{"formula": "tetragonal NiSi₃P₄(102) covered by monoclinic HfSe₃(001)", "xc": "r2SCAN+rVV10 with HSE06 band edges", "valence band offset Ev(HfSe₃) − Ev(NiSi₃P₄) [eV]": -0.34, "conduction band offset Ec(HfSe₃) − Ec(NiSi₃P₄) [eV]": -0.43}
{"formula": "cubic InAs(110) covered by tetragonal AgInSe₂(110)", "xc": "r2SCAN+rVV10", "remark": "not checked against measurements", "valence band offset Ev(AgInSe₂) − Ev(InAs) [eV]": -0.28, "conduction band offset Ec(AgInSe₂) − Ec(InAs) [eV]": 0.03}
{"formula": "monoclinic La₂SiO₅(101̄) covered by cubic LaN(100)", "xc": "r2SCAN+rVV10 with HSE06 band edges", "valence band offset Ev(LaN) − Ev(La₂SiO₅) [eV]": 3.13, "conduction band offset Ec(LaN) − Ec(La₂SiO₅) [eV]": -2.47}
{"formula": "monoclinic Gd₃BiO₃(100) covered by tetragonal AlInAs₂(100) [zincblende (110)]", "xc": "r2SCAN+rVV10 with HSE06 band edges", "remark": "4f levels left out", "valence band offset Ev(AlInAs₂) − Ev(Gd₃BiO₃) [eV]": -1.27, "conduction band offset Ec(AlInAs₂) − Ec(Gd₃BiO₃) [eV]": -0.49}